Simulation summary

formula; symmetry; functional; elastic constant C44 [GPa]; Poisson's ratio (Hill average); longitudinal speed of sound in a polycrystal [km/s]; transverse speed of sound in a polycrystal [km/s]; elastic Debye temperature [K]
Mg4GeHfO8; P3m1, no. 156; MACE-MPA-0 (machine-learned potential); 22.47; 0.349; 5.521; 2.661; 389.6
Cd2HgSSe2; I-4m2; Stillinger-Weber (force field); 33.23; 0.276; 3.855; 2.145; 237.5
Zr6C5N; P-3m1, no. 164; SevenNet-0 (machine-learned potential); 155.6; 0.254; 7.983; 4.585; 644.2
CdCs2Te2O6; R-3m, no. 166; SevenNet-0+D3(BJ) (machine-learned potential); 10.80; 0.329; 3.426; 1.731; 212.0